Simulation summary

Calculations on In-doped CdTe (F-43m, 2.3×10²⁰ cm⁻³, 1.56% of Cd sites substituted) (ordered neutral dopants, r2SCAN+rVV10 lattice parameters of the pristine host, spin-orbit coupling neglected) with LAK on r²SCAN geometries (remark: not checked against measurements; its carriers are neither clearly free nor bound) yield an In character at the bottom of the conduction band of 6.3 % and a spin splitting at the bottom of the conduction band (E_minority − E_majority) of 0.043 eV.